Computed values

RPBE ΔSCF on r2SCAN+rVV10 geometries run on bare Mo(110) surface, C atom (bonded to H, 2 C and Ru, and to Mo of the surface; C-C 1.52 to 1.53 Å, C-Ru 2.12 Å, C-surface Mo 2.29 Å; one of 2 alike) of intact adsorbed (benzene)(1,3-cyclohexadiene)ruthenium, coverage = 0.89/nm2 (remark: its lab check passed, but had no case like this; partly dissociated, with a bond stretched by over 18%) finished: C 1s core-level binding energy relative to E_F (calibrated against one experimental peak) = 284.30 eV
HSE06 ΔSCF on r2SCAN+rVV10 geometries run on Ge(100)-(2×1):H,OH with one of each on every dimer and all OH along the same edge of the row, C atom (in C3H9Si; bonded to 3 H and Si; one of 3 alike) of reacted SiMe3Cl (split into C3H9Si (on O) and Cl (with no bond to the surface)), coverage = 0.78/nm2 (remark: its lab check passed, but had no case like this; other products may be lower) finished: C 1s core ionization energy (relative to the vacuum level of the surface with no adsorbate, calibrated using one experimental peak) = 289.16 eV
HSE06 ΔSCF on r2SCAN+rVV10 geometries run on hydroxylated monoclinic HfO2(-111), with 2.3 terminal OH and 2.3 bridging OH per nm², C atom (in C6H17HfN2; bonded to 3 H and C; one of 2 alike) of the adsorbed product of the step O-Hf(NEtMe)3* → O-HfH(NEtMe)2* + MeN=CHMe (earlier: Hf(NEtMe)4 binds at O-H and loses NEtMe as HNEtMe), coverage 0.76 per nm² (remark: its lab check passed, but had no case like this; the product may have lower forms) finished: C 1s core ionization energy (relative to the vacuum level of the surface with no adsorbate, calibrated using one experimental peak) = 290.01 eV
r2SCAN ΔSCF on r2SCAN+rVV10 geometries run on α-cristobalite SiO2(101) surface with 4.9 single silanol groups per nm², C atom (in C13H17HfO; bonded to 3 H and O) of the adsorbed product of the step O-H* + Hf(MeCp)2Me(OMe) → O-Hf(MeCp)2(OMe)* + CH4, coverage = 0.61/nm2 (remark: its lab check passed, but had no case like this; the product may have lower forms) finished: C 1s core ionization energy (relative to the vacuum level of the surface with no adsorbate, calibrated using one experimental peak) = 292.00 eV
HSE06 ΔSCF on r2SCAN+rVV10 geometries run on hydroxylated α-Al2O3(0001), with 15.3 bridging OH per nm², C atom (in C4H12NSi; bonded to 3 H and C; one of 2 alike) of the adsorbed product of the step O-H* + SiH2(NEt2)2 → O-SiH2(NEt2)* + HNEt2, coverage 0.73 per nm² (remark: its lab check passed, but had no case like this; the product may have lower forms) finished: C 1s core ionization energy (relative to the vacuum level of the surface with no adsorbate, calibrated using one experimental peak) = 289.39 eV
RPBE ΔSCF on r2SCAN+rVV10 geometries run on bare Cu(111), C atom (bonded to H, N and 2 C; one of 2 alike) of intact adsorbed SiH3(NiPr2), coverage 1.14 per nm² (remark: its lab check passed, but had no case like this; at best metastable, as a reacted form is lower; the hole is probably overscreened in this small cell) finished: C 1s core-level binding energy relative to E_F (calibrated against one experimental peak) = 285.68 eV
PBEsol ΔSCF on r2SCAN+rVV10 geometries run on gaseous trichloro(propyl)silane (Si(nPr)Cl3), C atom (bonded to 2 H and 2 C), isolated molecule finished: vacuum-referenced C 1s core-level binding energy calibrated against one experimental peak = 291.06 eV, E_B(C 1s) − E_B(C 1s of C bonded to 4 H in gas-phase CH4) = 0.22 eV
PBEsol ΔSCF on r2SCAN+rVV10 geometries run on bare Pt(111) surface, C atom (in C8H10O2Ru; bonded to O and Ru, and to Pt of the surface; one of 2 alike) of the adsorbed product of the step Ru(dmbd)(CO)3 → Ru(dmbd)(CO)2* + CO* (dmbd = 2,3-dimethylbutadiene), coverage = 0.94/nm2 (remark: its lab check passed, but had no case like this; the program warned about the relaxation's electronic state; the product may have lower forms) finished: C 1s core-level binding energy relative to E_F (calibrated against one experimental peak) = 285.89 eV
r2SCAN ΔSCF on r2SCAN+rVV10 geometries run on bare RuAl(110), C atom (bonded to 3 H and C; 4.0 Å above the adsorbate-free surface's top heavy atom) of intact adsorbed Si(OEt)4, coverage 1.00 per nm² (remark: its lab check passed, but had no case like this; at best metastable, as a reacted form is lower; the hole is probably overscreened in this small cell; a charge-transfer final state, so the main line may lie higher) finished: C 1s core-level binding energy relative to E_F (calibrated against one experimental peak) = 285.04 eV
HSE06 ΔSCF on r2SCAN+rVV10 geometries run on pristine β-Si3N4(0001), C atom (in CH3O; bonded to 3 H and O) of reacted MeOH (split into CH3O (on Si) and H (on N)), coverage = 0.67/nm2 (remark: its lab check passed, but had no case like this; the surface is metastable, as it has a lower form; other products may be lower) finished: C 1s core ionization energy (relative to the vacuum level of the surface with no adsorbate, calibrated using one experimental peak) = 291.37 eV
r2SCAN ΔSCF on r2SCAN+rVV10 geometries run on bare Si(100), with buckled dimers (p(2×2)), C atom (bonded to 3 H and C; C-C 1.53 Å; one of 2 alike) of intact adsorbed AlEt3, coverage 0.85 per nm² (remark: its lab check passed, but had no case like this; at best metastable, as a reacted form is lower) finished: C 1s core ionization energy (relative to the vacuum level of the surface with no adsorbate, calibrated using one experimental peak) = 288.96 eV
r2SCAN ΔSCF on r2SCAN+rVV10 geometries run on Ru(0001) with one fcc-bound H atom per top-layer Ru atom, C atom (in C3H2CoNO4; bonded to O and Co; one of 3 alike) of reacted Co(CO)3(NO) (turned into C3HCoNO4 (with H from the slab, on H and Ru)), coverage = 0.99/nm2 (remark: its lab check passed, but had no case like this; other products may be lower) finished: C 1s core-level binding energy relative to E_F (calibrated against one experimental peak) = 286.47 eV
r2SCAN ΔSCF on r2SCAN+rVV10 geometries run on distorted, bare (100) slab of cubic TaN, C atom (in C3H5O2; bonded to 3 H and C) of reacted EtCOOH (split into C3H5O2 (on Ta) and H (on Ta)), coverage = 0.65/nm2 (remark: its lab check passed, but had no case like this; the thin slab distorts; the surface is metastable, as it has a lower form; the slab is probably too thin, so it may be 0.4 eV off; other products may be lower; the hole is probably overscreened in this small cell; a charge-transfer final state, so the main line may lie higher) finished: C 1s core-level binding energy relative to E_F (calibrated against one experimental peak) = 286.37 eV
RPBE ΔSCF on r2SCAN+rVV10 geometries run on bare Rh(111) surface, C atom (bonded to H and 2 C, and to Rh of the surface; one of 3 alike) of intact adsorbed pyridine, coverage = 1.01/nm2 (remark: its lab check passed, but had no case like this) finished: C 1s core-level binding energy relative to E_F (calibrated against one experimental peak) = 284.19 eV
HSE06 ΔSCF on r2SCAN+rVV10 geometries run on gaseous bis(acetylacetonato)palladium (Pd(acac)2), C atom (bonded to 3 H and C; one of 4 alike), isolated molecular species (remark: its lab check passed, but lacked some of these elements) finished: vacuum-referenced C 1s core-level binding energy calibrated against one experimental peak = 290.61 eV, E_B(C 1s) − E_B(C 1s of C bonded to 4 H in gas-phase CH4) = -0.23 eV
r2SCAN ΔSCF on r2SCAN+rVV10 geometries run on GaN(10-10) (clean surface), C atom (bonded to 2 C and N) of intact adsorbed aniline, coverage = 1.01/nm2 (remark: its lab check passed, but had no case like this; less sure, as electrons probably drifted into a level that the hole pulls down) finished: C 1s core ionization energy (relative to the vacuum level of the surface with no adsorbate, calibrated using one experimental peak) = 291.41 eV
HSE06 ΔSCF on r2SCAN+rVV10 geometries run on OH-terminated m-ZrO2(-111) (4.5 bridging OH nm⁻²), C atom (in C2H5S; bonded to 3 H and C) of reacted EtSH (split into C2H5S (on Zr) and H (on O)), coverage = 0.75/nm2 (remark: its lab check passed, but had no case like this; other products may be lower) finished: C 1s core ionization energy (relative to the vacuum level of the surface with no adsorbate, calibrated using one experimental peak) = 289.30 eV
RPBE ΔSCF on r2SCAN+rVV10 geometries run on Ir(111) surface with a 1/4 ML (2×2) oxygen overlayer in fcc hollow sites, C atom (bonded to 3 H and N; one of 6 alike) of intact adsorbed SiH(NMe2)3, coverage = 0.98/nm2 (remark: its lab check passed, but had no case like this; at best metastable, as a reacted form is lower) finished: C 1s core-level binding energy relative to E_F (calibrated against one experimental peak) = 285.23 eV
PBEsol ΔSCF on r2SCAN+rVV10 geometries run on gaseous bis(hexafluoroacetylacetonato)palladium (Pd(hfac)2), C atom (bonded to H and 2 C; one of 2 alike), isolated molecular species (remark: its lab check passed, but lacked some of these elements) finished: vacuum-referenced C 1s core-level binding energy calibrated against one experimental peak = 291.29 eV, E_B(C 1s) − E_B(C 1s of C bonded to 4 H in gas-phase CH4) = 0.45 eV
PBEsol ΔSCF on r2SCAN+rVV10 geometries run on Si0.5Ge0.5(100)(2×1) surface with one hydrogen atom bonded to each end of every dimer, C atom (in C5H11O2; bonded to 3 H and C; one of 3 alike) of reacted tBuCOOH (turned into C5H11O2 (with H from the slab, on Si)), coverage = 0.82/nm2 (remark: one random arrangement of the alloy; other products may be lower) finished: C 1s core ionization energy (relative to the vacuum level of the surface with no adsorbate, calibrated using one experimental peak) = 289.70 eV